Calculated properties

* NiPb2F6 (P4_2/ncm): r2SCAN+U+rVV10 largest atomic moment 1.73 μB, magnetisation 0.00 T, lead of parallel spins over the best other order -46 meV per magnetic atom
* ScCu2YSe4 (P3m1), vacant Cu site (Va(Cu)): the study of a defect (r2SCAN, against HSE06's band edges) defect's formation energy in mid-gap, under the growth that favours it -0.27 eV
* ordered W1.5Mo0.5N3 (P6_3/mcm): DFT (PBEsol) formation energy -0.6 eV per atom
* Cu6Ge5O14(BO3)F (P1): r2SCAN+U calculated least direct gap 2.41 eV
* AlCu (Pmma): DFT (r2SCAN) density 5.79 g/cm³, cohesive energy 3.93 eV/atom, states at Fermi level 0.215 per eV per atom [expt.: AlCu (η, C2/m): density = 5.31 g/cm³]
* nickel niobate (P4_2/mnm): r2SCAN+U+rVV10 net magnetic moment 0.0 μB per atom
* LiBiO4H2 (C2/m): r2SCAN+rVV10 density 5.69 g/cm³, energy above competing phases 24 meV/atom, cohesive energy 3.79 eV/atom
* Bi2Sn2Ir3 (P-3m1): DFT (r2SCAN) density 13.00 g/cm³, energy above competing phases 91 meV/atom, cohesive energy 4.68 eV/atom, states at Fermi level 0.57 per eV per atom
* chalcopyrite BeGeAs2, H interstitial (H(i)): the study of a defect (r2SCAN, against HSE06's band edges) defect's formation energy in mid-gap, under the growth that favours it 2.13 eV
* CuRhAs (Pnma), (001) surface: DFT (r2SCAN) work function 4.6 eV
* Cu7IrNi14Co18 (R3m), (0001) surface: DFT (r2SCAN) (remark: on the IrCu3 side of (0001), C next to Ir, H to Cu and Ir) energy of CH4's fragments side by side in r2SCAN 0.05 eV
* cubic aluminum antimonide: r2SCAN+rVV10 density 4.23 g/cm³, energy above competing phases -238 meV/atom, cohesive energy 3.51 eV/atom [expt.: density = 4218 kg/m³ (298 K), cohesive energy = 3.6 eV per atom]
* Zn5TeS6 (C2/c): r2SCAN+rVV10 net magnetic moment 0.0 μB per atom
* SnPb7Te8 (Fm-3m), (311) surface: r2SCAN+rVV10 surface energy 0.4 J/m²
* HfSe (I4_1md), (102) surface: r2SCAN+rVV10 surface energy 1.8 J/m²
* AlZnIr2 (Fm-3m): DFT (r2SCAN) volume 13 Å³ per atom
* GaIn12Ag5Zr30 (I422): DFT (r2SCAN) volume 22 Å³ per atom
* Sr4ON (P2/m): DFT (r2SCAN) density 3.74 g/cm³, energy above competing phases 59 meV/atom, cohesive energy 3.74 eV/atom, states at Fermi level 0.37 per eV per atom
* CdIn4As4Te (C2/m): r2SCAN+rVV10 shear modulus 23 GPa, Young's modulus 59 GPa
* ScDyCaO4 (Pnma): DFT (r2SCAN) density 5.83 g/cm³, energy above competing phases 32 meV/atom
* Ba2LuGaSnO3 (P4/nmm), (203) surface: DFT (r2SCAN) work function 2.1 eV
* CrMnSrCsN4 (Pbcm): DFT (r2SCAN) volume 17 Å³ per atom
* AgY8Sr3F32 (Cm): r2SCAN0 (remark: the magnetic order is undecided) net magnetic moment 0.0 μB per atom
* HgCd3O4 (Cmmm): DFT (r2SCAN) calculated band gap 0.1 eV
* NaSr2S2O9H (P3_1): DFT (PBEsol) net magnetic moment 0.0 μB per atom
* Nb4La3C5 (Immm): DFT (r2SCAN) formation energy -0.4 eV per atom
* SrLi4K2Ge8Si16P24 (P4/m): DFT (r2SCAN) bulk modulus 31 GPa
* CaNb2O4 (Pbcn): DFT (r2SCAN) electronic permittivity by r2SCAN 8.01
* ordered Mg0.5Hg0.5S (I-42d), vacant S site (Va(S)): the study of a defect in HSE06 (with r2SCAN+rVV10's lattice and size correction) defect's donor level by HSE06, below the conduction-band bottom 1.00 eV, distance of the anion vacancy's deepest level from a band edge, by HSE06 1.00 eV
* LaYSc2O6 (Pmc21): PBE0 volume 13 Å³ per atom
* IrAl3La2Ba6O15 (Cmc2_1), (010) surface, different surface termination: DFT (r2SCAN) surface energy 0.8 J/m²
* La2NiHfO6 (P21/c): r2SCAN+U+rVV10 density 7.84 g/cm³, energy above competing phases 1 meV/atom